Simulation summary

formula & symmetry & case & experiment & theory & remark & result \\
\hline
K3Na2I5 & Immm & S substituting for I (next to 4 K and 2 Na), 1 in 15 & - & PBEsol & - & ΔE$_{sub}$ 2.8 eV \\
NaSc7C6 & P21 & two widely spaced dopants & - & PBEsol & doubtful & binding energy E$_b$ of the defect pair (negative for attraction) 0.565 eV \\
chalcopyrite BeGeAs$_2$ & - & (110) facet, film 11.4 angstroms in thickness & - & LDA & doubtful: it includes the strain energy of another functional's geometry & surface formation energy 1.1 J/m2 \\
NiSnBi & R$\bar{3}$m & (11$\bar{2}$0) facet, film 6.4 angstroms in thickness & - & HSE06 & doubtful & density of states N(E) averaged over approximately E$_F$ ± 0.2 eV 0.402 states/eV per atom \\
Hf$_2$ZrN$_2$ & R3m & oxygen atom occupying a nitrogen lattice site (site 1 of 2), 1 of 14 replaced & - & vdW-DF2 & - & density of states N(E) averaged over approximately E$_F$ ± 0.4 eV 0.596 states/eV per atom \\
Sr2AuBi & Fm-3m & (110) surface, 11.1 Å film & - & HSE06 & - & surface formation energy 0.5 J/m2 \\
Zr$_8$NO$_2$ & P$\bar{3}$m1 & (10$\bar{1}$0) facet, film 17.5 angstroms in thickness & - & HSE06 & - & density of states N(E) averaged over approximately E$_F$ ± 0.2 eV 0.539 states/eV per atom \\
Ca$_2$IrO$_4$ & Cmmm & neutral oxygen monovacancy (4-fold site), 28-atom host supercell & - & HSE06 & - & density of states N(E) averaged over approximately E$_F$ ± 0.4 eV 0.224 states/eV per atom \\
TaPt$_3$S$_4$Se$_4$ & P3m1 & bromine atom occupying a sulfur lattice site (site 4 of 4), 1 of 12 replaced & - & r²SCAN+D3(BJ) & - & ΔE$_{sub}$ -0.1 eV \\
CsCl-type CoSi & Pm$\bar{3}$m & copper atom occupying a cobalt lattice site, 1 of 16 replaced & - & MS-B86bl & doubtful: it includes the strain energy of another functional's geometry & ΔE$_{sub}$ 2.0 eV \\
HfMoSi & P$\bar{6}$2m & (10$\bar{1}$0) facet, film 12.1 angstroms in thickness & - & r²SCAN & - & average nearest-neighbor distance 2.582 Å; film thickness (nucleus to nucleus) 10.61 Å; shortest interatomic contact 2.479 Å \\
Al$_2$Se$_3$ & I4$_1$md & indium atom occupying an aluminum lattice site, 1 of 16 replaced & - & SCAN & doubtful: it includes the strain energy of another functional's geometry & ΔE$_{sub}$ 0.9 eV \\
Sn4Ge4SeSTe6 & Pm & - & - & HSE06 & doubtful: it includes the strain energy of another functional's geometry & formation energy referenced to the R3m phases of Sn$_2$Ge$_2$STe$_3$ and Sn$_2$Ge$_2$SeTe$_3$ -0.173 meV atom⁻¹ \\
ordered Hf$_{0.5}$Ti$_{0.5}$As$_{0.5}$P$_{0.5}$ & P$\bar{3}$m1 & antimony atom occupying an arsenic lattice site, 1 of 8 replaced & - & r²SCAN & - & ΔE$_{sub}$ 1.2 eV \\
Y6Rh5Cu & Cmmm & - & - & PBEsol & - & lowest ω$_{opt}$(Γ) (< 0 if imaginary) 66.97 cm⁻¹ \\
CaLa$_3$Bi$_4$ & Pm$\bar{3}$m & strontium atom occupying a lanthanum lattice site, 1 of 12 replaced & - & PBEsol & - & ΔE$_{sub}$ 1.0 eV \\
Y$_6$Al$_2$O & Fm$\bar{3}$m & (111) facet, film 10.9 angstroms in thickness & - & MACE-MPA-0 (machine-learned potential) & - & surface formation energy 1.1 J/m2 \\
CaLa$_2$Pt$_2$ & P4/mbm & (100) facet, film 11.9 angstroms in thickness & - & PBEsol & - & WF 2.8 eV \\
FeAl & Imma & neutral iron on the aluminum site, 36-atom supercell, Fe-rich conditions & - & r²SCAN & doubtful: it includes the strain energy of another functional's geometry & ΔE$_f$ -0.3 eV \\
Rb$_4$CdCl$_6$ & R$\bar{3}$c & potassium atom occupying a rubidium lattice site (8-fold site), 1 of 16 replaced & - & PBEsol & - & ΔE$_{sub}$ 0.1 eV \\
K6InTe4Cl & P63mc & Sb substituting for Te (4-fold site), 1 in 8 & - & MS0 & doubtful: it includes the strain energy of another functional's geometry & ΔE$_{sub}$ 2.3 eV \\
Cs$_4$Au$_2$AsBi & Amm2 & neutral arsenic monovacancy, 32-atom host supercell & - & PBEsol & doubtful: the moment doesn't fit the electron count, so bands are partly filled on this k-mesh & net spin magnetic moment per cell 0.728 μB; max. atomic spin moment m$_s$ 0.024 μB \\
V$_4$InC$_2$Sb & P$\bar{6}$m2 & tantalum atom occupying a vanadium lattice site (site 2 of 2), 1 of 16 replaced & - & PBEsol & - & density of states N(E) averaged over approximately E$_F$ ± 0.4 eV 0.763 states/eV per atom \\
Ca2RhPdSn4 & Amm2 & neutral Sn-on-Pd antisite, 32-atom cell, from the pure elements & - & r²SCAN+SOC & doubtful: it includes the strain energy of another functional's geometry & ΔE$_f$ 2.2 eV \\
YPt$_5$As & P4/mmm & neutral platinum on the arsenic site, 28-atom host supercell & - & SCAN+rVV10 & - & density of states N(E) averaged over approximately E$_F$ ± 0.4 eV 0.399 states/eV per atom \\
W2MoGe3Si3 & I4mm & (110) surface, 6.9 Å film & - & PBEsol & - & WF 4.4 eV \\
RbAgC2 & P4/mmm & (110) surface, 15.8 Å film & - & PBEsol & - & ionization potential 5.0 eV \\
BaRuV2O8 & P-3m1 & (10-10) surface, 9.5 Å thin film & - & HSE06 & - & max. atomic spin moment m$_s$ 0.591 μB \\
bcc Na & - & (111) facet, film 9.6 angstroms in thickness & Na (Im-3m): mean surface energy = 0.28 J/m² & PBEsol & - & surface formation energy 0.3 J/m2 \\
ScPd$_2$In$_7$ & I4/mmm & (100) facet, film 4.5 angstroms in thickness & - & BEEF-vdW & - & WF 4.4 eV \\
AgCuSb & I4/mmm & (001) facet, film 12.6 angstroms in thickness & - & MACE-MPA-0 (machine-learned potential) & - & surface formation energy 0.3 J/m2 \\
Pd$_3$Ni$_3$Ge$_2$Si & P$\bar{6}$2m & (10$\bar{1}$0) facet, film 5.4 angstroms in thickness & - & HSE06 & - & calculated band-gap energy 0.0 eV \\